Compound	Space group	Method	Remark	Result
BCrF5	C2/c	r2SCAN+U	-	average spin moment per Cr atom including induced moments 4 μ_B
Ca2Fe(PO4)2·2H2O	P-1	r2SCAN+U	-	average spin moment per Fe atom including induced moments 4 μ_B
Ag2F7Ge	C2/c	DFT-r2SCAN	-	average spin moment per Ag atom including induced moments 0.50 μ_B
Al2CuO4	I4_1/amd	r2SCAN+U	-	average spin moment per Cu atom including induced moments 1 μ_B
rhombohedral LaNiO3	-	DFT-r2SCAN	-	average spin moment per Ni atom including induced moments 1 μ_B
EuLa2S4	I-42d	r2SCAN+U	-	average spin moment per Eu atom including induced moments 6.97 μ_B
CrGaV	I4mm	DFT-r2SCAN	may be wrong, to judge by measurements	average spin moment per V atom including induced moments 1.98 μ_B; average spin moment per Cr atom including induced moments 1.98 μ_B
FeLaO6SnZn	Pc	r2SCAN+U	-	average spin moment per Fe atom including induced moments 5 μ_B
C10H8MnN6O4S2	P-1	r2SCAN+rVV10	-	average spin moment per Mn atom including induced moments 5 μ_B
BaTiCuAs2	I-4m2	DFT-r2SCAN	-	average spin moment per Ti atom including induced moments 0.82 μ_B
MgNi4Sr	F-43m	DFT-r2SCAN	-	average spin moment per Ni atom including induced moments 0.36 μ_B
MgZn2MnO4	I-42m	r2SCAN+U	-	average spin moment per Mn atom including induced moments 5 μ_B
FeI4Rb2	P2_1	r2SCAN+U+rVV10	-	average spin moment per Fe atom including induced moments 4 μ_B
Ca2MnO6Ta	P2_1/c	r2SCAN+U	-	average spin moment per Mn atom including induced moments 4 μ_B
BaCoF6Zn	C2/c	r2SCAN+U	-	average spin moment per Co atom including induced moments 3 μ_B
Ca2TaWO6	P21/m	DFT-r2SCAN	-	average spin moment per W atom including induced moments 2.62 μ_B